Relaxed structures from a DFT study of the etch step (*N)SiF3 + HF(g) → *NH + SiF4(g) (HF breaking the last Si-N back bond; once the site has reacted with 2 HF) on amorphous Si3N4 with 4.3 NH2 and 4.3 NH per nm²

They can include metastable forms, forms that only their symmetry keeps from distorting, and reference structures, such as a clean host or a free molecule. Many lattices were held, and may come from another functional. Learned potentials proposed many of the starting structures, and made any amorphous part.

A slab (4 F, 29 H, 45 N and 31 Si atoms), relaxed in r2SCAN+rVV10 with the first 39 atoms held:
109
Lattice="10.7284 0 0 0.5929 10.8538 0 0 0 22.5" pbc="T T F"
H 2.188 4.547 6
H 5.754 2.33 6.18
H 10.494 4.261 6.169
H 3.997 7.335 6.398
H 6.981 8.052 6.418
H 3.483 2.948 6.589
H 6.258 10.457 6.727
H 5.228 4.859 6.786
Si 1.007 4.577 6.898
H 1.956 8.568 7.009
H 10.335 1.802 7.179
N 3.734 6.919 7.282
Si 5.192 1.868 7.478
N 3.711 2.662 7.536
N 8.811 6.255 7.483
H 2.967 10.382 7.474
N 5.474 0.144 7.553
H 8.732 0.884 7.606
H 11.187 8.916 7.608
N 0.959 6.191 7.706
Si 7.428 7.49 7.714
N 8.138 0.096 7.828
Si 4.791 5.75 7.882
Si 2.231 7.385 7.867
N 10.335 8.554 8.019
N 1.193 3.546 8.275
Si 10.277 6.88 8.401
N 3.258 10.443 8.433
Si 10.619 2.415 8.501
N 6.178 6.616 8.522
Si 6.697 0.455 8.707
N 6.376 2.136 8.839
Si 2.889 3.427 8.774
Si 9.291 9.658 8.783
Si 8.696 4.95 8.914
N 7.897 8.588 8.904
N 9.094 3.269 8.985
N 3.942 4.813 9.137
N 2.371 7.853 9.543
Si 2.231 0.786 9.615
N 0.522 1.141 9.571
Si 3.466 9.258 9.645
Si 7.531 3.031 9.792
N 9.797 5.947 9.777
N 7.256 4.738 9.872
N 3.068 2.243 10.005
N 4.96 8.632 9.999
Si 6.613 8.932 10.014
Si 6.394 6.189 10.213
N 9.624 10.554 10.287
N 7.054 10.553 10.365
Si 3.932 5.033 10.834
N 3.384 10.569 10.824
Si 10.503 0.262 10.914
Si 2.002 7.051 11.1
N 4.995 6.229 11.242
N 6.877 7.637 11.151
N 2.334 5.325 11.312
N 8.03 2.517 11.359
Si 10.06 5.732 11.44
Si 8.415 10.346 11.482
N 4.628 3.686 11.598
Si 4.789 7.916 11.638
N 0.9 9.647 11.599
Si 3.53 2.435 11.654
N 0.402 7.033 11.677
N 10.597 4.129 11.84
H 7.267 2.711 12.009
H 5.344 1.055 12.087
N 3.052 8.001 12.152
N 8.907 8.796 12.211
N 10.467 1.348 12.286
Si 9.513 2.818 12.272
Si 10.563 8.509 12.336
Si 4.111 10.573 12.387
H 5.095 3.955 12.456
Si 1.481 4.288 12.46
N 8.733 6.02 12.476
Si 7.872 7.468 12.544
N 4.462 1.205 12.599
N 2.159 2.666 12.625
N 5.168 9.267 12.718
Si 1.997 9.257 12.885
H 6.114 9.602 12.893
N 7.434 0.199 12.973
H 8.535 5.253 13.124
H 7.261 1.17 13.155
Si 1.178 1.374 13.296
N 2.718 10.73 13.364
F 6.185 2.671 13.568
N 8.917 3.305 13.815
N 0.705 8.661 13.849
H 8.415 10.593 13.785
N 1.536 5.07 13.988
N 6.994 7.411 13.997
H 2.249 5.782 14.085
H 8.126 2.854 14.252
H 6.28 8.057 14.292
Si 4.904 1.905 14.357
H 9.647 3.47 14.499
H 0.78 7.87 14.476
F 4.347 3.352 14.772
H 1.561 4.454 14.792
H 7.359 6.864 14.761
N 0.712 1.885 14.867
F 3.65 1.14 15.036
F 5.97 1.13 15.273
H 10.635 1.404 15.25
H 1.477 1.821 15.531

A slab (4 F, 29 H, 45 N and 31 Si atoms), relaxed in r2SCAN+rVV10 with the first 39 atoms held:
109
Lattice="10.7284 0 0 0.5929 10.8538 0 0 0 22.5" pbc="T T F"
H 2.188 4.547 6
H 5.754 2.33 6.18
H 10.494 4.261 6.169
H 3.997 7.335 6.398
H 6.981 8.052 6.418
H 3.483 2.948 6.589
H 6.258 10.457 6.727
H 5.228 4.859 6.786
Si 1.007 4.577 6.898
H 1.956 8.568 7.009
H 10.335 1.802 7.179
N 3.734 6.919 7.282
Si 5.192 1.868 7.478
N 3.711 2.662 7.536
N 8.811 6.255 7.483
H 2.967 10.382 7.474
N 5.474 0.144 7.553
H 8.732 0.884 7.606
H 11.187 8.916 7.608
N 0.959 6.191 7.706
Si 7.428 7.49 7.714
N 8.138 0.096 7.828
Si 4.791 5.75 7.882
Si 2.231 7.385 7.867
N 10.335 8.554 8.019
N 1.193 3.546 8.275
Si 10.277 6.88 8.401
N 3.258 10.443 8.433
Si 10.619 2.415 8.501
N 6.178 6.616 8.522
Si 6.697 0.455 8.707
N 6.376 2.136 8.839
Si 2.889 3.427 8.774
Si 9.291 9.658 8.783
Si 8.696 4.95 8.914
N 7.897 8.588 8.904
N 9.094 3.269 8.985
N 3.942 4.813 9.137
N 2.371 7.853 9.543
Si 2.233 0.784 9.62
N 0.521 1.143 9.576
Si 3.466 9.256 9.636
Si 7.532 3.032 9.791
N 9.8 5.945 9.78
N 7.256 4.736 9.871
N 3.076 2.239 10.003
N 4.96 8.623 9.987
Si 6.615 8.921 10.023
Si 6.4 6.188 10.211
N 9.618 10.558 10.302
N 7.052 10.548 10.377
Si 3.924 5.046 10.83
N 3.36 10.546 10.823
Si 10.5 0.278 10.923
Si 1.978 7.068 11.098
N 6.926 7.613 11.123
N 4.997 6.236 11.237
N 2.324 5.346 11.301
N 8.032 2.536 11.369
Si 10.057 5.748 11.448
Si 8.408 10.363 11.502
N 4.625 3.71 11.594
Si 4.745 7.905 11.62
N 0.893 9.677 11.635
Si 3.569 2.426 11.655
N 11.107 7.066 11.678
H 5.339 0.973 11.868
N 10.602 4.147 11.854
H 7.26 2.745 12.005
N 3.028 8.005 12.149
N 10.471 1.369 12.296
Si 9.52 2.842 12.282
N 8.887 8.826 12.27
Si 1.497 4.295 12.449
Si 10.556 8.536 12.37
Si 4.141 10.569 12.363
N 4.522 1.162 12.473
H 5.085 3.966 12.458
N 8.738 6.027 12.494
Si 7.862 7.467 12.548
N 2.177 2.677 12.602
N 5.156 9.224 12.672
Si 2.01 9.286 12.9
N 7.444 0.292 13.005
H 6.066 9.502 13.01
H 7.678 1.261 13.126
H 8.56 5.268 13.156
Si 1.206 1.4 13.284
N 2.767 10.761 13.386
F 6.097 2.747 13.566
N 8.905 3.301 13.828
H 8.43 10.624 13.781
N 0.723 8.682 13.871
N 1.57 5.091 13.968
N 6.961 7.379 13.991
H 2.295 5.79 14.073
H 8.063 2.928 14.245
Si 5.292 1.537 14.339
H 6.254 8.022 14.309
H 9.624 3.399 14.536
H 0.806 7.895 14.504
F 4.935 0.004 14.679
H 1.516 4.51 14.795
H 7.348 6.843 14.754
N 0.745 1.936 14.852
F 4.041 2.332 14.922
H 10.731 1.403 15.292
F 6.422 1.582 15.505
H 1.531 1.984 15.493

A slab (4 F, 29 H, 45 N and 31 Si atoms), relaxed in r2SCAN+rVV10 with the first 39 atoms held:
109
Lattice="10.7284 0 0 0.5929 10.8538 0 0 0 22.5" pbc="T T F"
H 2.188 4.547 6
H 5.754 2.33 6.18
H 10.494 4.261 6.169
H 3.997 7.335 6.398
H 6.981 8.052 6.418
H 3.483 2.948 6.589
H 6.258 10.457 6.727
H 5.228 4.859 6.786
Si 1.007 4.577 6.898
H 1.956 8.568 7.009
H 10.335 1.802 7.179
N 3.734 6.919 7.282
Si 5.192 1.868 7.478
N 3.711 2.662 7.536
N 8.811 6.255 7.483
H 2.967 10.382 7.474
N 5.474 0.144 7.553
H 8.732 0.884 7.606
H 11.187 8.916 7.608
N 0.959 6.191 7.706
Si 7.428 7.49 7.714
N 8.138 0.096 7.828
Si 4.791 5.75 7.882
Si 2.231 7.385 7.867
N 10.335 8.554 8.019
N 1.193 3.546 8.275
Si 10.277 6.88 8.401
N 3.258 10.443 8.433
Si 10.619 2.415 8.501
N 6.178 6.616 8.522
Si 6.697 0.455 8.707
N 6.376 2.136 8.839
Si 2.889 3.427 8.774
Si 9.291 9.658 8.783
Si 8.696 4.95 8.914
N 7.897 8.588 8.904
N 9.094 3.269 8.985
N 3.942 4.813 9.137
N 2.371 7.853 9.543
Si 2.232 0.787 9.62
N 0.517 1.138 9.565
Si 3.455 9.256 9.636
Si 7.527 3.035 9.785
N 9.801 5.946 9.782
N 7.258 4.741 9.877
N 3.058 2.255 10.008
N 4.958 8.641 10
Si 6.613 8.93 10.015
Si 6.401 6.197 10.214
N 9.627 10.544 10.3
N 7.064 10.55 10.363
Si 3.938 5.043 10.837
N 3.307 10.524 10.82
Si 10.51 0.264 10.913
Si 1.995 7.063 11.105
N 6.917 7.634 11.137
N 4.998 6.249 11.238
N 2.335 5.338 11.308
N 8.03 2.518 11.355
Si 10.061 5.746 11.45
Si 8.411 10.348 11.494
N 4.647 3.713 11.625
Si 4.761 7.927 11.637
N 0.903 9.671 11.644
H 5.311 0.969 11.748
Si 3.587 2.414 11.66
N 0.396 7.052 11.693
N 10.595 4.142 11.864
H 7.269 2.718 12.003
N 3.043 8.002 12.162
N 10.482 1.36 12.28
Si 9.521 2.817 12.262
N 8.921 8.824 12.271
Si 4.152 10.606 12.331
N 4.502 1.155 12.354
Si 10.582 8.527 12.379
H 5.052 3.985 12.514
Si 1.499 4.29 12.453
N 8.742 6.039 12.497
Si 7.876 7.487 12.549
N 2.191 2.685 12.63
N 5.159 9.254 12.712
Si 2.034 9.295 12.899
H 6.105 9.599 12.87
N 7.375 0.222 12.966
H 6.922 1.107 13.095
H 8.491 5.265 13.112
Si 1.211 1.396 13.277
N 2.789 10.771 13.395
N 8.862 3.277 13.799
H 8.384 10.701 13.804
N 0.75 8.684 13.882
N 1.561 5.084 13.979
N 6.966 7.408 13.992
H 2.208 5.857 14.067
H 8.198 2.657 14.244
H 6.243 8.064 14.246
H 9.574 3.525 14.478
H 0.844 7.893 14.507
F 6.006 2.525 14.646
N 0.667 1.882 14.842
H 1.563 4.505 14.807
H 7.406 6.992 14.8
H 10.567 1.392 15.156
F 5.2 0.15 15.266
F 3.581 2.17 15.406
Si 5.052 1.673 15.554
H 1.371 1.818 15.566
F 5.493 1.925 17.036

A slab (4 F, 29 H, 45 N and 31 Si atoms), relaxed in r2SCAN+rVV10 with the first 39 atoms held:
109
Lattice="10.7284 0 0 0.5929 10.8538 0 0 0 22.5" pbc="T T F"
H 2.188 4.547 6
H 5.754 2.33 6.18
H 10.494 4.261 6.169
H 3.997 7.335 6.398
H 6.981 8.052 6.418
H 3.483 2.948 6.589
H 6.258 10.457 6.727
H 5.228 4.859 6.786
Si 1.007 4.577 6.898
H 1.956 8.568 7.009
H 10.335 1.802 7.179
N 3.734 6.919 7.282
Si 5.192 1.868 7.478
N 3.711 2.662 7.536
N 8.811 6.255 7.483
H 2.967 10.382 7.474
N 5.474 0.144 7.553
H 8.732 0.884 7.606
H 11.187 8.916 7.608
N 0.959 6.191 7.706
Si 7.428 7.49 7.714
N 8.138 0.096 7.828
Si 4.791 5.75 7.882
Si 2.231 7.385 7.867
N 10.335 8.554 8.019
N 1.193 3.546 8.275
Si 10.277 6.88 8.401
N 3.258 10.443 8.433
Si 10.619 2.415 8.501
N 6.178 6.616 8.522
Si 6.697 0.455 8.707
N 6.376 2.136 8.839
Si 2.889 3.427 8.774
Si 9.291 9.658 8.783
Si 8.696 4.95 8.914
N 7.897 8.588 8.904
N 9.094 3.269 8.985
N 3.942 4.813 9.137
N 2.371 7.853 9.543
Si 2.237 0.795 9.612
N 0.527 1.147 9.571
Si 3.458 9.259 9.643
Si 7.524 3.035 9.786
N 9.794 5.954 9.78
N 7.255 4.741 9.87
N 3.087 2.244 10.009
N 4.955 8.64 9.996
Si 6.611 8.936 10.009
Si 6.394 6.193 10.213
N 7.066 10.546 10.349
N 9.629 10.552 10.288
Si 3.925 5.038 10.835
N 3.342 10.562 10.828
Si 10.503 0.27 10.91
Si 1.992 7.059 11.096
N 6.88 7.641 11.148
N 4.992 6.236 11.236
N 2.318 5.336 11.287
N 8.015 2.555 11.372
Si 10.048 5.753 11.445
Si 8.405 10.356 11.474
N 4.62 3.71 11.643
Si 4.783 7.919 11.633
N 0.905 9.669 11.622
Si 3.564 2.412 11.67
N 0.394 7.053 11.689
N 10.581 4.153 11.846
H 7.246 2.797 11.997
N 3.047 8 12.15
N 8.903 8.818 12.235
N 10.456 1.362 12.278
Si 9.509 2.838 12.271
Si 4.153 10.596 12.338
Si 1.478 4.299 12.441
Si 10.562 8.531 12.357
H 5.054 4.014 12.507
N 8.724 6.041 12.485
N 4.417 1.194 12.561
N 2.139 2.687 12.59
Si 7.861 7.488 12.551
N 5.163 9.261 12.708
Si 2.015 9.264 12.885
H 6.109 9.603 12.868
N 7.451 0.251 12.955
H 7.29 1.236 13.026
H 8.515 5.276 13.129
Si 1.174 1.407 13.274
N 2.76 10.739 13.407
N 8.909 3.312 13.821
H 8.52 10.731 13.764
N 0.719 8.691 13.861
N 1.575 5.069 13.969
H 2.117 5.919 14.04
N 6.966 7.417 13.997
Si 4.883 1.568 14.136
F 6.06 2.64 14.111
H 8.203 2.772 14.301
H 6.274 8.089 14.29
H 9.648 3.542 14.477
H 0.781 7.943 14.539
H 1.676 4.494 14.794
H 7.38 6.939 14.784
N 0.707 1.874 14.856
F 5.379 0.328 14.957
F 3.782 2.269 15.024
H 3.033 10.548 15.057
H 10.628 1.381 15.221
H 1.449 1.802 15.545
F 3.179 10.475 16.006

A slab (4 F, 29 H, 45 N and 31 Si atoms), relaxed in r2SCAN+rVV10 with the first 39 atoms held:
109
Lattice="10.7284 0 0 0.5929 10.8538 0 0 0 22.5" pbc="T T F"
H 2.188 4.547 6
H 5.754 2.33 6.18
H 10.494 4.261 6.169
H 3.997 7.335 6.398
H 6.981 8.052 6.418
H 3.483 2.948 6.589
H 6.258 10.457 6.727
H 5.228 4.859 6.786
Si 1.007 4.577 6.898
H 1.956 8.568 7.009
H 10.335 1.802 7.179
N 3.734 6.919 7.282
Si 5.192 1.868 7.478
N 3.711 2.662 7.536
N 8.811 6.255 7.483
H 2.967 10.382 7.474
N 5.474 0.144 7.553
H 8.732 0.884 7.606
H 11.187 8.916 7.608
N 0.959 6.191 7.706
Si 7.428 7.49 7.714
N 8.138 0.096 7.828
Si 4.791 5.75 7.882
Si 2.231 7.385 7.867
N 10.335 8.554 8.019
N 1.193 3.546 8.275
Si 10.277 6.88 8.401
N 3.258 10.443 8.433
Si 10.619 2.415 8.501
N 6.178 6.616 8.522
Si 6.697 0.455 8.707
N 6.376 2.136 8.839
Si 2.889 3.427 8.774
Si 9.291 9.658 8.783
Si 8.696 4.95 8.914
N 7.897 8.588 8.904
N 9.094 3.269 8.985
N 3.942 4.813 9.137
N 2.371 7.853 9.543
Si 2.245 0.796 9.61
N 0.536 1.155 9.572
Si 3.464 9.26 9.638
Si 7.528 3.03 9.777
N 9.795 5.955 9.776
N 7.252 4.737 9.877
N 3.111 2.249 10.015
N 4.963 8.644 9.99
Si 6.622 8.935 10.026
Si 6.392 6.199 10.211
N 9.635 10.553 10.285
N 7.072 10.553 10.359
Si 3.878 5.068 10.828
N 3.345 10.561 10.815
Si 10.511 0.264 10.908
Si 1.966 7.076 11.096
N 6.901 7.621 11.142
N 4.967 6.254 11.208
N 8.017 2.48 11.327
N 2.266 5.343 11.253
Si 10.036 5.747 11.437
Si 8.413 10.408 11.49
Si 4.755 7.927 11.627
N 0.906 9.654 11.613
Si 3.536 2.407 11.69
N 11.103 7.053 11.709
N 4.499 3.8 11.832
N 10.542 4.136 11.833
H 7.221 2.4 11.955
N 3.027 8.003 12.149
N 8.891 8.845 12.234
N 10.46 1.345 12.278
Si 9.485 2.796 12.271
Si 4.135 10.595 12.331
Si 1.444 4.282 12.413
Si 10.547 8.544 12.36
N 4.418 1.192 12.549
N 8.715 6.044 12.463
N 2.107 2.678 12.59
H 5.95 4.39 12.628
Si 7.88 7.509 12.556
N 5.143 9.256 12.691
H 4.277 4.162 12.77
Si 2.011 9.28 12.899
H 6.088 9.571 12.877
N 7.515 0.265 13.02
H 8.592 5.38 13.215
H 7.649 1.228 13.294
Si 1.172 1.379 13.28
F 6.421 4.784 13.363
N 2.754 10.748 13.386
H 8.527 10.548 13.743
N 8.816 3.005 13.836
N 1.71 5.016 13.936
N 0.696 8.725 13.865
H 7.959 3.52 13.978
H 1.588 6.015 14.027
N 7.157 7.555 14.096
Si 4.846 1.44 14.167
F 6.059 2.425 14.336
H 6.616 6.746 14.374
H 6.731 8.393 14.464
H 9.458 3.091 14.612
H 0.711 8.064 14.628
H 1.426 4.522 14.771
F 5.195 0.107 14.929
N 0.667 1.872 14.851
F 3.713 2.124 15.042
H 10.67 1.287 15.252
H 1.432 1.931 15.513

A slab (4 F, 29 H, 45 N and 31 Si atoms), relaxed in r2SCAN+rVV10 with the first 39 atoms held:
109
Lattice="10.7284 0 0 0.5929 10.8538 0 0 0 22.5" pbc="T T F"
H 2.188 4.547 6
H 5.754 2.33 6.18
H 10.494 4.261 6.169
H 3.997 7.335 6.398
H 6.981 8.052 6.418
H 3.483 2.948 6.589
H 6.258 10.457 6.727
H 5.228 4.859 6.786
Si 1.007 4.577 6.898
H 1.956 8.568 7.009
H 10.335 1.802 7.179
N 3.734 6.919 7.282
Si 5.192 1.868 7.478
N 3.711 2.662 7.536
N 8.811 6.255 7.483
H 2.967 10.382 7.474
N 5.474 0.144 7.553
H 8.732 0.884 7.606
H 11.187 8.916 7.608
N 0.959 6.191 7.706
Si 7.428 7.49 7.714
N 8.138 0.096 7.828
Si 4.791 5.75 7.882
Si 2.231 7.385 7.867
N 10.335 8.554 8.019
N 1.193 3.546 8.275
Si 10.277 6.88 8.401
N 3.258 10.443 8.433
Si 10.619 2.415 8.501
N 6.178 6.616 8.522
Si 6.697 0.455 8.707
N 6.376 2.136 8.839
Si 2.889 3.427 8.774
Si 9.291 9.658 8.783
Si 8.696 4.95 8.914
N 7.897 8.588 8.904
N 9.094 3.269 8.985
N 3.942 4.813 9.137
N 2.371 7.853 9.543
Si 2.24 0.794 9.609
N 0.53 1.143 9.563
Si 3.47 9.257 9.638
Si 7.523 3.033 9.779
N 9.787 5.962 9.785
N 7.257 4.737 9.872
N 3.083 2.246 10.013
N 4.966 8.634 10.008
Si 6.628 8.928 10.027
Si 6.398 6.19 10.212
N 9.639 10.549 10.288
N 7.073 10.547 10.363
Si 3.924 5.043 10.837
N 3.351 10.558 10.816
Si 10.519 0.257 10.904
Si 1.983 7.063 11.104
N 6.93 7.61 11.128
N 4.997 6.238 11.248
N 8.04 2.488 11.325
N 2.314 5.337 11.288
Si 10.042 5.739 11.44
Si 8.42 10.407 11.491
N 4.626 3.709 11.63
Si 4.756 7.917 11.641
N 0.91 9.648 11.613
Si 3.569 2.414 11.671
N 0.386 7.04 11.724
N 10.57 4.138 11.839
H 7.252 2.424 11.965
N 3.036 8.004 12.158
N 8.891 8.84 12.24
N 10.496 1.347 12.272
Si 9.517 2.793 12.252
Si 4.144 10.591 12.332
Si 1.477 4.291 12.439
Si 10.55 8.541 12.36
N 4.428 1.186 12.55
H 5.075 4.007 12.487
N 8.698 6.008 12.482
N 2.156 2.693 12.611
Si 7.876 7.496 12.552
N 5.162 9.255 12.706
H 6.112 9.594 12.832
Si 2.015 9.28 12.898
N 7.539 0.29 13.012
H 7.753 1.241 13.294
Si 1.206 1.386 13.275
H 8.806 5.518 13.363
N 2.768 10.743 13.388
H 8.47 10.535 13.747
N 8.847 2.952 13.837
N 0.701 8.726 13.867
H 8.177 3.691 13.996
N 1.657 5.03 13.971
H 1.566 6.032 14.048
Si 4.877 1.505 14.132
N 7.112 7.504 14.067
F 5.966 2.68 14.168
H 6.465 8.216 14.37
H 6.925 6.627 14.533
H 9.536 2.946 14.584
H 0.723 8.068 14.631
H 1.328 4.55 14.797
F 5.432 0.279 14.938
N 0.701 1.865 14.854
F 3.759 2.106 15.08
H 6.386 4.035 15.162
H 10.775 1.216 15.28
F 6.86 4.787 15.448
H 1.479 1.986 15.494

A slab (29 H, 45 N and 30 Si atoms), relaxed in r2SCAN+rVV10 with the first 39 atoms held:
104
Lattice="10.7284 0 0 0.5929 10.8538 0 0 0 22.5" pbc="T T F"
H 2.188 4.547 6
H 5.754 2.33 6.18
H 10.494 4.261 6.169
H 3.997 7.335 6.398
H 6.981 8.052 6.418
H 3.483 2.948 6.589
H 6.258 10.457 6.727
H 5.228 4.859 6.786
Si 1.007 4.577 6.898
H 1.956 8.568 7.009
H 10.335 1.802 7.179
N 3.734 6.919 7.282
Si 5.192 1.868 7.478
N 3.711 2.662 7.536
N 8.811 6.255 7.483
H 2.967 10.382 7.474
N 5.474 0.144 7.553
H 8.732 0.884 7.606
H 11.187 8.916 7.608
N 0.959 6.191 7.706
Si 7.428 7.49 7.714
N 8.138 0.096 7.828
Si 4.791 5.75 7.882
Si 2.231 7.385 7.867
N 10.335 8.554 8.019
N 1.193 3.546 8.275
Si 10.277 6.88 8.401
N 3.258 10.443 8.433
Si 10.619 2.415 8.501
N 6.178 6.616 8.522
Si 6.697 0.455 8.707
N 6.376 2.136 8.839
Si 2.889 3.427 8.774
Si 9.291 9.658 8.783
Si 8.696 4.95 8.914
N 7.897 8.588 8.904
N 9.094 3.269 8.985
N 3.942 4.813 9.137
N 2.371 7.853 9.543
Si 2.226 0.785 9.62
N 0.51 1.134 9.565
Si 3.455 9.255 9.635
Si 7.53 3.032 9.787
N 9.804 5.943 9.784
N 7.261 4.74 9.88
N 3.05 2.254 10.006
N 4.959 8.642 10.003
Si 6.614 8.926 10.014
Si 6.404 6.196 10.215
N 9.622 10.532 10.312
N 7.061 10.548 10.362
Si 3.939 5.045 10.836
N 3.298 10.519 10.819
Si 10.508 0.259 10.917
Si 1.991 7.063 11.105
N 6.929 7.631 11.135
N 5.001 6.251 11.239
N 8.056 2.485 11.331
N 2.335 5.338 11.31
Si 10.062 5.741 11.454
Si 8.401 10.347 11.507
H 5.264 0.919 11.579
Si 3.601 2.412 11.65
N 4.653 3.715 11.612
Si 4.752 7.925 11.636
N 0.394 7.051 11.697
N 0.903 9.668 11.651
N 10.594 4.136 11.876
H 7.292 2.524 12
N 3.041 7.998 12.163
N 4.535 1.135 12.277
N 10.5 1.354 12.287
Si 9.525 2.803 12.263
N 8.923 8.829 12.296
Si 4.158 10.606 12.323
Si 10.584 8.526 12.389
H 5.075 3.978 12.496
Si 1.504 4.288 12.457
N 8.746 6.036 12.504
N 2.214 2.687 12.637
Si 7.878 7.484 12.552
N 5.158 9.248 12.716
H 6.11 9.587 12.84
Si 2.039 9.295 12.9
N 7.344 0.245 12.967
H 6.618 0.935 13.089
H 8.476 5.259 13.106
Si 1.231 1.397 13.275
N 2.802 10.771 13.392
N 8.832 3.221 13.8
H 8.227 10.651 13.822
N 0.761 8.68 13.888
N 1.558 5.095 13.978
N 6.96 7.399 13.988
H 2.239 5.837 14.071
H 8.23 2.515 14.209
H 6.21 8.028 14.232
H 9.532 3.471 14.491
H 0.861 7.881 14.503
N 0.719 1.901 14.848
H 1.526 4.521 14.809
H 7.372 6.952 14.793
H 10.67 1.364 15.216
H 1.463 1.882 15.537

A slab (4 F, 29 H, 45 N and 31 Si atoms), relaxed in r2SCAN+rVV10 with the first 39 atoms held:
109
Lattice="10.7284 0 0 0.5929 10.8538 0 0 0 22.5" pbc="T T F"
H 2.188 4.547 6
H 5.754 2.33 6.18
H 10.494 4.261 6.169
H 3.997 7.335 6.398
H 6.981 8.052 6.418
H 3.483 2.948 6.589
H 6.258 10.457 6.727
H 5.228 4.859 6.786
Si 1.007 4.577 6.898
H 1.956 8.568 7.009
H 10.335 1.802 7.179
N 3.734 6.919 7.282
Si 5.192 1.868 7.478
N 3.711 2.662 7.536
N 8.811 6.255 7.483
H 2.967 10.382 7.474
N 5.474 0.144 7.553
H 8.732 0.884 7.606
H 11.187 8.916 7.608
N 0.959 6.191 7.706
Si 7.428 7.49 7.714
N 8.138 0.096 7.828
Si 4.791 5.75 7.882
Si 2.231 7.385 7.867
N 10.335 8.554 8.019
N 1.193 3.546 8.275
Si 10.277 6.88 8.401
N 3.258 10.443 8.433
Si 10.619 2.415 8.501
N 6.178 6.616 8.522
Si 6.697 0.455 8.707
N 6.376 2.136 8.839
Si 2.889 3.427 8.774
Si 9.291 9.658 8.783
Si 8.696 4.95 8.914
N 7.897 8.588 8.904
N 9.094 3.269 8.985
N 3.942 4.813 9.137
N 2.371 7.853 9.543
Si 2.241 0.793 9.611
N 0.532 1.145 9.564
Si 3.468 9.26 9.64
Si 7.523 3.032 9.783
N 9.79 5.96 9.782
N 7.257 4.739 9.87
N 3.083 2.247 10.011
N 4.964 8.637 10.002
Si 6.624 8.937 10.023
Si 6.394 6.19 10.213
N 9.641 10.553 10.285
N 7.077 10.551 10.361
Si 3.933 5.036 10.834
N 3.355 10.559 10.819
Si 10.519 0.26 10.906
Si 1.99 7.066 11.104
N 6.897 7.626 11.141
N 4.991 6.238 11.239
N 8.033 2.487 11.332
N 2.324 5.332 11.295
Si 10.034 5.75 11.438
Si 8.425 10.399 11.49
N 4.636 3.706 11.625
Si 4.772 7.919 11.637
N 0.914 9.65 11.613
Si 3.584 2.409 11.664
N 0.397 7.031 11.726
N 10.562 4.146 11.849
H 7.241 2.438 11.969
N 3.043 7.997 12.165
N 8.902 8.825 12.215
N 10.498 1.358 12.269
Si 9.503 2.795 12.269
Si 4.147 10.594 12.342
Si 1.463 4.272 12.394
Si 10.559 8.535 12.358
N 4.431 1.187 12.547
H 5.138 3.984 12.458
N 8.685 6.006 12.46
Si 7.871 7.492 12.54
N 2.164 2.7 12.604
N 5.166 9.256 12.711
H 6.113 9.6 12.847
Si 2.012 9.28 12.906
N 7.546 0.27 13.013
H 7.729 1.224 13.301
Si 1.205 1.389 13.276
H 8.867 5.587 13.37
N 2.765 10.747 13.389
H 8.487 10.519 13.748
N 8.837 2.976 13.846
N 0.703 8.713 13.866
H 8.062 3.617 13.952
N 1.534 5.054 13.991
H 2.133 5.878 13.975
N 7.019 7.439 14.017
Si 4.913 1.562 14.115
F 6.013 2.702 14.097
H 6.359 8.142 14.314
H 9.511 3.136 14.586
H 10.974 5.518 14.567
H 0.702 8.005 14.588
H 1.9 4.417 14.694
N 0.7 1.894 14.84
H 7.51 7.037 14.805
F 5.42 0.331 14.949
F 3.782 2.2 15.03
F 10.106 5.863 14.984
H 10.667 1.347 15.227
H 1.449 1.923 15.523

A slab (3 F, 28 H, 45 N and 31 Si atoms), relaxed in r2SCAN+rVV10 with the first 39 atoms held:
107
Lattice="10.7284 0 0 0.5929 10.8538 0 0 0 22.5" pbc="T T F"
H 2.188 4.547 6
H 5.754 2.33 6.18
H 10.494 4.261 6.169
H 3.997 7.335 6.398
H 6.981 8.052 6.418
H 3.483 2.948 6.589
H 6.258 10.457 6.727
H 5.228 4.859 6.786
Si 1.007 4.577 6.898
H 1.956 8.568 7.009
H 10.335 1.802 7.179
N 3.734 6.919 7.282
Si 5.192 1.868 7.478
N 3.711 2.662 7.536
N 8.811 6.255 7.483
H 2.967 10.382 7.474
N 5.474 0.144 7.553
H 8.732 0.884 7.606
H 11.187 8.916 7.608
N 0.959 6.191 7.706
Si 7.428 7.49 7.714
N 8.138 0.096 7.828
Si 4.791 5.75 7.882
Si 2.231 7.385 7.867
N 10.335 8.554 8.019
N 1.193 3.546 8.275
Si 10.277 6.88 8.401
N 3.258 10.443 8.433
Si 10.619 2.415 8.501
N 6.178 6.616 8.522
Si 6.697 0.455 8.707
N 6.376 2.136 8.839
Si 2.889 3.427 8.774
Si 9.291 9.658 8.783
Si 8.696 4.95 8.914
N 7.897 8.588 8.904
N 9.094 3.269 8.985
N 3.942 4.813 9.137
N 2.371 7.853 9.543
Si 2.24 0.794 9.611
N 0.53 1.146 9.565
Si 3.464 9.259 9.639
Si 7.522 3.033 9.781
N 9.793 5.951 9.779
N 7.258 4.74 9.877
N 3.085 2.245 10.01
N 4.963 8.639 9.998
Si 6.622 8.937 10.02
Si 6.393 6.191 10.211
N 9.641 10.548 10.286
N 7.077 10.55 10.362
Si 3.928 5.035 10.837
N 3.351 10.559 10.819
Si 10.516 0.267 10.908
Si 1.994 7.062 11.101
N 6.893 7.629 11.144
N 4.991 6.237 11.239
N 8.03 2.49 11.333
N 2.325 5.334 11.305
Si 10.056 5.745 11.439
Si 8.425 10.39 11.487
N 4.634 3.703 11.627
Si 4.769 7.92 11.631
N 0.908 9.667 11.628
Si 3.574 2.409 11.667
N 0.392 7.052 11.674
N 10.568 4.136 11.841
H 7.232 2.427 11.96
N 3.044 8.002 12.157
N 8.903 8.82 12.225
N 10.487 1.359 12.274
Si 9.506 2.803 12.26
Si 10.564 8.529 12.347
Si 4.137 10.593 12.343
Si 1.467 4.29 12.438
H 5.102 3.991 12.478
N 8.736 6.042 12.488
Si 7.869 7.493 12.542
N 4.425 1.184 12.552
N 2.157 2.693 12.601
N 5.161 9.256 12.71
H 6.109 9.604 12.836
Si 2.012 9.273 12.904
N 7.546 0.265 13.009
H 8.589 5.335 13.198
H 7.726 1.221 13.279
Si 1.202 1.393 13.272
N 2.757 10.743 13.396
H 8.494 10.524 13.747
N 8.841 3.03 13.832
N 0.715 8.662 13.863
H 7.931 3.425 14.005
N 1.504 5.097 13.96
N 6.984 7.427 14.001
Si 4.892 1.54 14.126
F 5.99 2.689 14.132
H 2.242 5.779 14.083
H 6.259 8.09 14.238
H 0.8 7.849 14.462
H 9.479 3.146 14.607
N 0.691 1.902 14.839
H 1.419 4.514 14.782
H 7.472 7.11 14.826
F 5.426 0.308 14.943
F 3.765 2.15 15.059
H 10.695 1.315 15.241
H 1.456 1.96 15.503
